DFT results

With r²SCAN, we obtain for Sr2ZrTiO6 (space group Pmm2) (at 2 GPa) an electron band mass of 1.59 m_e.